Computed values

ordered Na0.75Li0.25BC (P-6m2) by hybrid DFT (HSE06) => average volume per atom 9.1 Å³ per atom
Pt2CuGa (P4/mmm) by hybrid DFT (HSE06) => average volume per atom 14.0 Å³ per atom
CdHg4S2Te3 (Cm) by DFT (r2SCAN) => average volume per atom 31.6 Å³ per atom
InAlGaP2As (C2) by PET-OMAD-S (machine-learned potential) => average volume per atom 22.7 Å³ per atom